Ni5Rh4 (100) [I4/mmm, no. 139], 15.5 Å film
functional: r2SCAN+rVV10
DOS near EF (about ±0.2 eV): 1.041 states/eV per atom
spin polarization near the Fermi level: -39.69 %
largest local spin magnetic moment μ_spin: 1.215 μB

Al3Fe2Pt (101) [P4/mmm, no. 123], 11.0 Å film
functional: PBEsol
DOS near EF (about ±0.2 eV): 0.720 states/eV per atom
largest local spin magnetic moment μ_spin: 2.647 μB

C3Si2Ta (110) [Cmc21, no. 36], 14.8 Å film
functional: r²SCAN
DOS near EF (about ±0.2 eV): 0.303 states/eV per atom

cobalt thiophosphate (CoPS3) [C2/m, no. 12], sheet, 1 layer
functional: LDA
DOS near EF (about ±0.2 eV): 0.475 states/eV per atom

Ru5Sc4Zr (110) [P4/mmm, no. 123], 6.8 Å film
functional: v2-sregTM
DOS near EF (about ±0.2 eV): 1.102 states/eV per atom

Mo3Ti, (010) film, about 9 Å thick ({110} on the underlying cubic axes), with Ta for the outermost Ti
functional: PBEsol
DOS near EF (about ±0.2 eV): 0.794 states/eV per atom

PdPt2Se6 [P-31m, no. 162]
functional: HSE06+D3(BJ)
DOS near EF (about ±0.2 eV): 0.149 states/eV per atom

BaCoSi2, (100) film, about 10 Å thick (on the ordered crystal's own axes), with La for the outermost Ba
functional: AM05
DOS near EF (about ±0.2 eV): 0.825 states/eV per atom

Au4Ag5In, (100) film, about 7 Å thick (on the ordered crystal's own axes), with Cu for the outermost Ag
functional: r²SCAN
remark: doubtful
DOS near EF (about ±0.2 eV): 0.295 states/eV per atom

Al4Ge2La2Ni (100) [I4/mmm, no. 139], 4.2 Å film
functional: HSE06
DOS near EF (about ±0.2 eV): 0.426 states/eV per atom

MoNTi [I41md, no. 109]
functional: PBEsol
DOS near EF (about ±0.2 eV): 0.834 states/eV per atom

CaPd2Sc2 (100) [P4/mbm, no. 127], 7.8 Å film
functional: PBEsol
DOS near EF (about ±0.2 eV): 0.966 states/eV per atom

GeSi3VW [P4mm, no. 99]
functional: r2SCAN+SOC
DOS near EF (about ±0.2 eV): 0.308 states/eV per atom

Co2Si3 (0001) [P-3m1, no. 164], 18.5 Å film
functional: HLE17
DOS near EF (about ±0.2 eV): 0.313 states/eV per atom
spin polarization near the Fermi level: 21.56 %
largest local spin magnetic moment μ_spin: 0.589 μB

Sc4Rh3Cu [P4/mmm]
functional: r2SCAN+SOC
DOS near EF (about ±0.2 eV): 0.380 states/eV per atom

AlInMg (100) [P4/nmm, no. 129], 10.8 Å film
functional: PBEsol
DOS near EF (about ±0.2 eV): 0.540 states/eV per atom

AlBa2Zn2 (010) [C2/m, no. 12], 4.9 Å film
functional: r²SCAN
DOS near EF (about ±0.2 eV): 0.764 states/eV per atom

potassium hexachlorotechnetate(IV) (K2TcCl6), (111) film, about 11 Å thick, with Cs for the outermost K
functional: LDA
DOS near EF (about ±0.2 eV): 1.271 states/eV per atom

CuP4 (010) [P21/c, no. 14], 4.8 Å film
functional: v2-sregTM
DOS near EF (about ±0.2 eV): 0.432 states/eV per atom

V3Rh2Pt [P4/mmm]
functional: LDA
DOS near EF (about ±0.2 eV): 1.052 states/eV per atom

Sn2YZn, (100) film, about 9 Å thick, with In for the outermost Sn
functional: HSE06
DOS near EF (about ±0.2 eV): 0.406 states/eV per atom

CaLa2Ni2 (100) [Cmmm, no. 65], 4.1 Å film
functional: r2SCAN+rVV10
DOS near EF (about ±0.2 eV): 0.743 states/eV per atom

GaIr2Ti (100) [I4/mmm, no. 139], 4.1 Å film
functional: r2SCAN+SOC
DOS near EF (about ±0.2 eV): 0.478 states/eV per atom

hafnium diantimonide (HfSb2) [I4/mcm, no. 140]
functional: r²SCAN
DOS near EF (about ±0.2 eV): 0.213 states/eV per atom